| Compound | Symmetry | System | Functional | Remark | Result |
|---|---|---|---|---|---|
| ML GaS atop polar ML CuBiP2S6 | - | √3×√3 on 1×1 cells, rotated by 30°, the polar layer strained to fit, the polar layer's dipole away from GaS, which lies on its side without the Cu | HSE06 on r2SCAN+rVV10 geometries | not checked against measurements | valence band maximum relative to the vacuum above (at 0.35 of the way from Γ to K in the supercell's folded zone) -6.620 eV; share of the valence band maximum on layer 1 from the bottom 55 %; share of the valence band maximum on layer 2 from the bottom 45 %; conduction band minimum relative to the vacuum above (at K in the supercell's folded zone) -3.818 eV; share of the conduction band minimum on layer 1 from the bottom 97 %; share of the conduction band minimum on layer 2 from the bottom 3 % |
| Si-N bond scission by aqueous H3PO4 in SiF3-NHSi(OH)3 (a model cluster for Si3N4) | - | 3 further explicit waters, etchant at 1 mol/L, associative path | LC-ωPBE-D3(BJ)/SMD//B3LYP-D4 | this method missed its lab check; another path, with a much lower barrier, may be taken instead; ωB97M-V's Si-N barriers are far below those from measured etch rates | Gibbs energy barrier at 25 °C (largest rise from the reactants or any minimum reached first) 37.4 kJ/mol; log10 of the Eyring rate per bond in s⁻¹ (25 °C, 1 mol/L of etchant) 6.2 |
| a-Ga-Zn-O (cation ratio Ga:Zn = 1:1) | - | Zn atom (neighbours O at 2.02, 2.02 and 2.08 Å; H at 1.58 Å; nearest metal Ga at 2.84 Å; 1.58 Å from the defect) at interstitial H (charge -1; as H on metal; nearest metals Zn at 1.6 Å, Zn at 1.8 Å, Ga at 3.1 Å, Ga at 3.2 Å and Zn at 3.3 Å) | r2SCAN ΔSCF | not checked against measurements; a learned potential made the glass; usually not the lowest form at this charge; without the cell's charged background, about 0.2 eV higher per unit of positive charge | core-level Zn 2p binding-energy shift (relative to its element's mean in the defect-free film) 0.54 eV |
| Ga2O3 in the amorphous state | - | 72 Ga atoms, defect-free, quenched sample 5 | r²SCAN | such values missed their lab check; a learned potential made the glass | mean size of the quadrupole coupling C_Q of ⁷¹Ga (over all) 16.8 MHz; mean size of the quadrupole coupling C_Q of ⁷¹Ga (over the 39 bonded to 4 O) 18.5 MHz; mean size of the quadrupole coupling C_Q of ⁷¹Ga (over the 28 bonded to 5 O) 15.3 MHz; mean size of the quadrupole coupling C_Q of ⁷¹Ga (over the 5 bonded to 6 O) 12.2 MHz |
| O3 on chd-precovered Ru(0001) (1.9 chd/nm²) | - | 1.59 nm² cell, chd: 1,3-cyclohexadiene | optB88-vdW//rev-vdW-DF2 | the same calculation in rev-vdW-DF2 missed its lab check on clean surfaces; includes a transfer of charge that depends on the cell, and is probably overstated; an adsorbed state may be short-lived; only a state on top of the layer, and a chemisorbed one may have been missed; it may split as it lands | adsorption energy (negative if bound) -1.32 eV |
| hydrogen interstitial (H_i) in a-In-Sn-Zn-O with In:Sn:Zn = 4:1:1 | - | 150-atom sample no. 5, Fermi level at the conduction band minimum, against ½H2 | HISS | a learned potential made the glass; not checked against measurements; includes a lasting rearrangement of the glass | formation energy at the most stable site (charge -1, as a hydroxyl beside two trapped electrons) -0.06 eV |
| β-Si3N4(0001) surface with 6.0 NH2/nm² and 6.0 NH/nm² | - | reaction N-SiF3* + NH3 → N-SiF2(NH2)* + HF (co-reactant's ligand exchange; following N-H* + SiF4 → N-SiF3* + HF; the grafted Si is bonded to one NH of the surface), 1.50 nm² cell | transition-state theory on RPBE//r2SCAN+rVV10 | r2SCAN+rVV10 missed its lab check on barriers; the products lie above the transition state | log10 of the rate of crossing the barrier in s⁻¹ (from the gas at 1 Torr, per free site, 100 °C) -8.8; log10 of the rate of crossing the barrier in s⁻¹ (from the gas at 1 Torr, per free site, 200 °C) -6.7; log10 of the rate of crossing the barrier in s⁻¹ (from the gas at 1 Torr, per free site, 300 °C) -5.3; log10 of the rate of crossing the barrier in s⁻¹ (from the gas at 1 Torr, per free site, 400 °C) -4.3 |
| silicon oxycarbide (amorphous, 9 at% C, 0 at% H, model formula Si42C10O64) | - | reaction Si-O + CH3OH → Si-OCH3 + H-O of one molecule with one Si-O bond, at one 1.67 Å bond picked for a low transition state, with the attacked Si bonded to 4 O, and the leaving O to 2 Si at an angle of 158° to the bond | rev-vdW-DF2 on r2SCAN+rVV10 geometries | barely checked against measurements; the glass is a bond-switching model; probably about 0.2 eV too low, to judge by coupled cluster on molecules | transition-state energy (relative to the free gas and the empty glass) -0.35 eV |
| wurtzite AlN | P63mc | C on N's site next to Zr on Al's site, charge -1, spin 1/2, about Cs symmetry, nucleus: Al with 4 N at 1.84 to 1.90 Å, 3.22 Å from the atom with the most spin, mean of 2 alike | r2SCAN on HSE06 geometries | the isotropic part lacks core polarization | isotropic ²⁷Al hyperfine coupling a 52.6 MHz; axial ²⁷Al hyperfine coupling b (A∥ = a + 2b) 2.25 MHz |
| molybdenum | Im-3m | substitutional Al-Ti pair (both on Mo sites), 108-site supercell, 3.10 Å apart, on lattice sites 3.15 Å apart, sharing 4 host neighbours | r²SCAN | this method missed its lab check on indium's pairs in Cu and Ag | binding energy (positive if they attract) -0.112 eV |
| Zr-for-Hf substitution at the (010)-plane 180° ferroelectric domain wall in o-phase (Pca2_1) HfO2 | - | with the tetragonal pattern kept and the polar layers in register, at -2% biaxial strain across the polar axis, charge 0, defect at (0, 0, 0) of the non-polar parent's cell, one defect per 52 Å² of wall, wall moving with oxygen staying in its cation tetrahedron | PBEsol on r2SCAN+rVV10 geometries | not checked against measurements | barrier for the wall to step through the defect (easier direction) 0.094 eV; barrier for the wall to step through the defect (harder direction) 0.132 eV; highest overall climb for the wall to pass the defect (easier direction) 0.164 eV; highest overall climb for the wall to pass the defect (harder direction) 0.167 eV; barrier for the same area of wall without the defect 0.131 eV |
| a-Ga-Zn-O (cation ratio Ga:Zn = 1:5) | - | Ga atom (neighbours O at 1.86, 1.87 and 1.88 Å; nearest metal Zn at 2.68 Å; 1.86 Å from the defect) with the most spin in its sphere at an O vacancy holding one H (charge 0; as H on metal; the missing O was bonded to 1 Ga and 3 Zn; nearest metals Zn at 1.6 Å, Ga at 1.9 Å, Zn at 2.3 Å, Zn at 2.3 Å and Ga at 3.2 Å) | LAK on r2SCAN geometries | not checked against measurements; a learned potential made the glass; it may ionize in a larger cell; the isotropic part lacks core polarization; this form is never the stable one in HSE06 | isotropic ⁶⁹Ga hyperfine coupling 2822 MHz; principal ⁶⁹Ga hyperfine value (smallest in size) 2751 MHz; principal ⁶⁹Ga hyperfine value (middle in size) 2755 MHz; principal ⁶⁹Ga hyperfine value (largest in size) 2959 MHz |
| second intermediate in the aqueous cleavage of the Si-Si bond of SiH2(NH2)-SiH3 (a cluster model of silicon-rich nitride) by HF2⁻ | - | 3 further explicit waters, etchant at 1 mol/L, associative path; at this point: adduct | B3LYP-D4/C-PCM | - | Si-Si distance (bond to the leaving group) 2.419 Å |
| hydroxylated α-Al2O3(0001) with a bridging OH density of 15.3 nm⁻² | - | band of the rock of CH2 bonded to C and Si (mixed with the Si-C stretch of CH2 bonded to C and Si; the lower in wavenumber of 2 such; one mode per cell) at the reacting site after the step O-H* + Si(nPr)Cl3 → O-Si(nPr)Cl2* + HCl, 1.4 nm² cell | rev-vdW-DF2 | not checked against measurements; the product may have lower forms | infrared intensity (per cell, field normal to the surface) 18 km/mol |
| a-In-Ga-O (cation ratio In:Ga = 1:2) | - | O atom (bonded to 3 Ga; 2.47 Å from the defect) at an O vacancy holding two H (charge +2; as one H on metal and a hydroxyl; the missing O was bonded to 2 Ga; nearest metals Ga at 1.8 Å, Ga at 2.0 Å, Ga at 2.7 Å, In at 3.3 Å and In at 3.5 Å) | LAK on r2SCAN geometries | such values missed their lab check; a learned potential made the glass | quadrupole coupling C_Q of ¹⁷O 3.95 MHz |
| α-cristobalite SiO2(101) with a single-silanol density of 4.9 nm⁻² | - | reaction O-SiH(NMe2)2* + tBuOH → O-SiH(NMe2)(OtBu)* + HNMe2 (co-reactant's ligand exchange; following O-H* + SiH(NMe2)3 → O-SiH(NMe2)2* + HNMe2; the grafted Si is bonded to one O of the surface), 1.63 nm² cell | transition-state theory on HSE06-D3(BJ)//r2SCAN+rVV10 | r2SCAN+rVV10 missed its lab check on barriers; a higher saddle may lie on the way | log10 of the rate constant of crossing the barrier in s⁻¹ (from the adsorbed state, 100 °C) -7.0; log10 of the rate constant of crossing the barrier in s⁻¹ (from the adsorbed state, 200 °C) -3.1; log10 of the rate constant of crossing the barrier in s⁻¹ (from the adsorbed state, 300 °C) -0.5; log10 of the rate constant of crossing the barrier in s⁻¹ (from the adsorbed state, 400 °C) 1.3 |